Computed values

PBE gives L12 PtNi3 in Pm-3m (remark: without LO-TO splitting) a highest-frequency Γ mode without LO–TO splitting of 246 cm-1.
PET-OMat-S (machine-learned potential) predicts that In2GaSbN4 in Cm (remark: without LO-TO splitting) has a highest-frequency Γ mode without LO–TO splitting of 585 cm-1.